Simulation summary

Compound  Case  Method  Remark  Removal energy (at the easiest site found, with any ligands taken from the surface) [eV]
Si(100)-(2×1) with mixed OH/H termination (one OH and one H on every dimer, all OH on a common side of the row) in which 1.7 OH/nm² have been swapped for F  removal of one surface atom as SiF(g), 1.18 nm² surface cell  HSE06//r2SCAN+rVV10  not checked against measurements; an upper bound  6.11
initially clean Cu(111) after adsorption of 6.1 Br atoms per nm²  removal of one surface atom as Cu(g), 0.66 nm² surface cell  rev-vdW-DF2//r2SCAN+rVV10  not checked against measurements; an upper bound  4.02
structurally rearranged OH-functionalized amorphous InGaZnO4 surface following OH-to-Cl ligand exchange at 6.9 nm⁻²  removal of one surface atom as InCl3(g), 1.16 nm² surface cell  HSE06//r2SCAN+rVV10  not checked against measurements; a rebuilt layer, which a real surface needn't reach; an upper bound; one patch of a glass that a learned potential made  2.60
initially clean Al(100) after adsorption of 12.6 F atoms per nm²  removal of one surface atom as AlF(g), 1.27 nm² surface cell  RPBE//r2SCAN+rVV10  not checked against measurements; a rebuilt layer, which a real surface needn't reach; an upper bound  2.00
hydroxylated (101) surface of α-cristobalite SiO2, initially with 4.9 single silanol groups nm⁻², after adsorbing 4.9 HCl nm⁻²  removal of one surface atom as H2O(g), 1.63 nm² surface cell  HSE06//r2SCAN+rVV10  not checked against measurements; an upper bound  0.85
InP(110) slab, initially bare, with F surface coverage of 8.2 atoms per square nanometre  removal of one surface atom as InF(g), 1.47 nm² surface cell  rev-vdW-DF2//r2SCAN+rVV10  not checked against measurements; a rebuilt layer, which a real surface needn't reach; an upper bound  2.94
Si0.5Ge0.5(100)-(2×1), with one Cl on each dimer atom, after replacing 3.3 Cl per nm² by F  removal of one surface atom as SiF(g), 1.23 nm² cell  rev-vdW-DF2//r2SCAN+rVV10  not checked against measurements; an upper bound; one random arrangement of the alloy  4.64
F-bearing a-Al2O3 in a rearranged geometry after 1:2 exchange of O for F at 0.9 O sites/nm²  removal of one surface atom as AlF3(g), 1.11 nm² surface cell  RPBE//r2SCAN+rVV10  not checked against measurements; an upper bound; one patch of a glass that a learned potential made  3.06
monolayer MoS2, after replacing 8.6 S per nm² by Cl  removal of one surface atom as SCl2(g), 1.40 nm² cell  rev-vdW-DF2//r2SCAN+rVV10  not checked against measurements; a rebuilt layer, which a real surface needn't reach; an upper bound  7.35
initially clean monoclinic HfO2(-111) with 10.7 HF per nm² adsorbed  removal of one surface atom as H2O(g), 1.31 nm² surface cell  rev-vdW-DF2//r2SCAN+rVV10  not checked against measurements; a rebuilt layer, which a real surface needn't reach; an upper bound  0.91
initially clean Ni(110) after adsorption of 11.8 H atoms per nm²  removal of one surface atom as Ni(g), 0.68 nm² surface cell  RPBE//r2SCAN+rVV10  not checked against measurements; an upper bound; its electronic state is in doubt  4.40
TiN(100), starting from the clean surface, with 11.2 N per nm² each exchanged for 2 O  removal of one surface atom as NO(g), 0.71 nm² surface cell  r2SCAN+rVV10  not checked against measurements; a rebuilt layer, which a real surface needn't reach; an upper bound; r2SCAN+rVV10's magnetism here may be an artefact  9.97
Ru(0001)-(2×2)-O (0.25 ML, hcp sites) after adsorption of 7.9 Cl/nm²  removal of one surface atom as RuO2Cl2(g), 1.01 nm² surface cell  RPBE//r2SCAN+rVV10  not checked against measurements; an upper bound  2.87
AlN(10-10), with one NH2 on each top Al and one H on each top N, after adsorbing 2.2 HCl per nm²  removal of one surface atom as NH3(g), 0.93 nm² surface cell  r2SCAN+rVV10  not checked against measurements; an upper bound  0.87
F/NH-terminated β-Si3N4(0001) (6.0 F/nm², 6.0 NH/nm²) after adsorption of 1.3 HF/nm²  removal of one surface atom as SiF4(g), 1.50 nm² surface cell  HSE06//r2SCAN+rVV10  not checked against measurements; a rebuilt layer, which a real surface needn't reach; an upper bound  3.99
initially bare monoclinic ZrO2(-111), after adsorbing 6.8 HF per nm²  removal of one surface atom as ZrF4(g), 1.33 nm² cell  rev-vdW-DF2//r2SCAN+rVV10  not checked against measurements; a rebuilt layer, which a real surface needn't reach; an upper bound  5.92